Simulation summary

When a Cd monovacancy adjacent to Na incorporated on the Cd sublattice in zinc blende cadmium telluride (charge -1, atom: Na with 6 Te at 3.08 to 3.84 Å and 2 Cd at 3.42 Å, part of the defect) is calculated with r2SCAN ΔSCF (remark: such values missed their lab check, which had only other elements), the ΔEB(Na 1s) relative to Na_Cd (q = -1) is 0.96 eV, the Na 1s BE shift due to initial-state effects, relative to the Na-on-Cd defect at q = -1 is 0.79 eV and the final-state contribution to the Na 1s core-level shift relative to Na on the Cd site in charge state -1 is 0.17 eV.
When Na incorporated on the Cu sublattice adjacent to Mg incorporated on the Cu sublattice in cuprite (copper(I) oxide) (charge +1, atom: Na with 4 O at 2.23 to 2.32 Å and 5 Cu at 2.57 to 2.85 Å, part of the defect) is calculated with HSE06 ΔSCF on r2SCAN geometries (remark: such values missed their lab check, which had only other elements), the ΔEB(Na 1s) relative to Na_Cu (q = 0) is 0.53 eV.